Task: estimate the LAK result for Mo$_3$CrC$_2$N$_2$ (P3m1, no. 156).
Answer: density of states within about 0.4 eV of the Fermi energy 0.363 states/eV per atom

Task: estimate the DFT (LDA) result for Hf substituting for Al in chalcopyrite CuAlS2 (I-42d) (1 in 10).
Answer: calculated widest band gap in the vicinity of the Fermi level 1.678 eV and calculated energy gap between occupied and unoccupied states 0.000 eV
In experiments on undoped CuAlS2 (chalcopyrite, I-42d), the band gap is 3.5 eV (298 K).

Q: What does DFT (r2SCAN) give for $\mathrm{Zn_{Co}}$ in AlInCo$_2$Ir$_2$Hf$_2$ (P$\bar{4}$m2, no. 115) (on 1 of 8 sublattice sites)?
A: The substitutional energy is 0.58 eV.

Task: estimate the TM result for $\mathrm{Zr_{Au}}$ in B11 AuTi (on 1 of 16 sublattice sites) (remark: doubtful: it includes the strain energy of another functional's geometry).
Answer: substitutional energy 1.42 eV

Task: estimate the hybrid DFT (HSE06) result for La substituting for Y in YAuO (P4/nmm) (1 in 8).
Answer: calculated energy gap between occupied and unoccupied states 0.000 eV

Task: estimate the hybrid DFT (HSE06) result for $\mathrm{Li_{Pb}}$ in alpha-PbO$_2$ (Pbcn, no. 60) (on 1 of 8 sublattice sites) (remark: doubtful: it includes the strain energy of another functional's geometry).
Answer: substitutional energy 3.80 eV

Task: estimate the rev-vdW-DF2 result for ZrTeSe4 (P2/m) (remark: doubtful).
Answer: effective mass of electrons 0.19 m₀

Q: What does DFT (LDA) give for Si$_3$GeC$_2$ (Cmc2$_1$, no. 36)?
A: The formation energy from the elements is 0.05 eV atom⁻¹.

Task: estimate the DFT (r2SCAN) result for orthorhombic MoPO4 (Cmcm, orthorhombic) (remark: not the ground state).
Answer: unit-cell parameter a 5.251 angstrom, lattice constant b 8.042 angstrom and c lattice constant 6.687 angstrom

Task: estimate the DFT (PBEsol) result for $\mathrm{O_{i}}^{×}$ in Au$_4$Mg$_6$Sr (P$\bar{6}$m2, no. 187) (pure-element reservoirs, 33-atom supercell).
Answer: ΔE$_f$ -3.20 eV

Q: What does MACE-MPA-0 (machine-learned potential) give for AlZnV$_2$Ti$_2$C$_2$ (Imm2, no. 44)?
A: The transverse acoustic velocity v$_T$ in polycrystalline form is 4.034 km/s and the Debye characteristic temperature from elastic data is 568.9 K.

Q: What does DFT (r2SCAN) give for Zn$_2$TiMg (110) (Fm$\bar{3}$m, no. 225) (6.7 Å thin film)?
A: The density of states within about 0.2 eV of the Fermi energy is 0.630 states/eV per atom.

Task: estimate the WC result for SrBa (10$\bar{1}$0) (P$\bar{3}$m1, no. 164) (3.7 Å thin film) (remark: doubtful: it includes the strain energy of another functional's geometry).
Answer: specific surface energy 0.39 J m⁻²

Task: estimate the DFT (r2SCAN) result for Pt$_3$Rh (11$\bar{2}$0) (R$\bar{3}$m, no. 166) (4.1 Å thin film).
Answer: specific surface energy 2.28 J m⁻²

Q: What does hybrid DFT (HSE06) give for a neutral Zn-on-La antisite in Mg8LaZn4 (I4/mmm) (52-atom cell, from the pure elements) (remark: doubtful: it includes the strain energy of another functional's geometry)?
A: The ΔE$_f$ is 2.82 eV.

Task: estimate the MS-PBEl result for $\mathrm{V_{Ba}}^{×}$ in NbBaAs (P4/nmm, no. 129) (pure-element reservoirs, 24-atom supercell) (remark: doubtful: it includes the strain energy of another functional's geometry).
Answer: ΔE$_f$ 1.94 eV

Task: estimate the r2SCAN+SOC result for Ta3AlC2 (P63/mmc).
Answer: density of states within about 0.4 eV of the Fermi energy 0.171 states/eV per atom

Task: estimate the hybrid DFT (HSE06) result for a neutral O vacancy (site 1 of 3) in Sr2ZrTaO6 (P-1) (30-atom cell, from the pure elements) (remark: doubtful: it includes the strain energy of another functional's geometry).
Answer: ΔE$_f$ 6.48 eV

Q: What does PBEsol+DMFT give for RuAsO4 (I41md)?
A: The maximum PM-phase persistent d-shell moment is 0.869 μB and the largest instantaneous d-shell magnetic moment is 1.438 μB.

Q: What does DFT (r2SCAN) give for $\mathrm{Bi_{Te}}$ in MoSnSe$_3$Te (P3m1, no. 156) (on 1 of 4 sublattice sites)?
A: The density of states within about 0.4 eV of the Fermi energy is 0.269 states/eV per atom.

Task: estimate the DFT (LDA) result for $\mathrm{C_{i}}^{×}$ in Al$_2$CuZr (P4/mmm, no. 123) (pure-element reservoirs, 32-atom supercell) (remark: doubtful: it includes the strain energy of another functional's geometry).
Answer: ΔE$_f$ 0.56 eV

Task: estimate the optB88-vdW result for InPd$_2$SrSi (P4/nmm, no. 129).
Answer: density of states within about 0.2 eV of the Fermi energy 0.561 states/eV per atom

Q: What does DFT (PBEsol) give for Co$_2$NbSc (P4/mmm, no. 123)?
A: The unit-cell parameter a is 3.031 angstrom, the c lattice constant is 6.274 angstrom, the mass per unit volume is 7.369 g/cm3, the average nearest-neighbor distance ⟨d$_{NN}$⟩ is 2.620 angstrom and the separation of the closest pair of atoms is 2.582 angstrom.

Task: estimate the r2SCAN+D3(BJ)-ATM result for $\mathrm{N_{O}}$ (2-fold site) in InWO$_4$ (P2$_1$/c, no. 14) (on 1 of 16 sublattice sites) (remark: doubtful: it includes the strain energy of another functional's geometry).
Answer: substitutional energy 2.38 eV

Q: What does MACE-MPA-0 (machine-learned potential) give for In$_3$Zn$_6$YLa$_2$Mg$_3$ (F222, no. 22)?
A: The transverse acoustic velocity v$_T$ in polycrystalline form is 2.371 km/s and the Debye characteristic temperature from elastic data is 278.7 K.

Q: What does DFT (LDA) give for $\mathrm{V_{O}}^{×}$ (site 5 of 7) in Fe$_2$PbP$_4$O$_{14}$ (P$\bar{1}$, no. 2) (42-atom host supercell) (remark: not the ground state)?
A: The calculated energy gap between occupied and unoccupied states is 0.118 eV.

Task: estimate the DFT (r2SCAN) result for RhTi$_5$Sb$_2$ (101) (I4/mcm, no. 140) (11.5 Å thin film).
Answer: specific surface energy 1.60 J m⁻²

Q: What does PBE0-1/3 give for Au$_3$Ba$_6$Sb$_2$As (Immm, no. 71)?
A: The average volume per atom is 34.1 Å³ per atom.

Task: estimate the BEEF-vdW result for $\mathrm{Ag_{Mg}}$ in V$_2$MgO$_4$ (Imma, no. 74) (on 1 of 4 sublattice sites) (remark: doubtful: it includes the strain energy of another functional's geometry).
Answer: substitutional energy 5.04 eV

Q: What does HISS+SOC give for SnCsF$_3$ (010) (Pnma, no. 62) (4.5 Å thin film)?
A: The calculated smallest direct gap is 5.623 eV.

Q: What does MACE-MPA-0+D3(BJ) (machine-learned potential) give for Mo$_2$S$_2$SeTe (Cm, no. 8)?
A: The bulk modulus B$_0$ is 54 GPa.

Task: estimate the WC result for Co$_2$N (11$\bar{2}$0) (P$\bar{3}$1m, no. 162) (6.9 Å thin film) (remark: doubtful).
Answer: density of states within about 0.2 eV of the Fermi energy 1.185 states/eV per atom, spin polarization ratio near the Fermi energy -27.05 % and maximum site-projected spin moment 0.991 μB